SrYPd2In4 (Amm2) by r2SCAN meta-GGA → free-carrier plasma frequency 3.95 eV, square root of the mean-square Fermi velocity 5.34 ×10⁵ m/s, bulk resistivity × electron mean free path 18.2 ×10⁻¹⁶ Ω m², plasma frequency along the direction where it is lowest 3.76 eV, largest principal value of ω_p 4.20 eV, ρ × λ (best axis) 16.5 ×10⁻¹⁶ Ω m²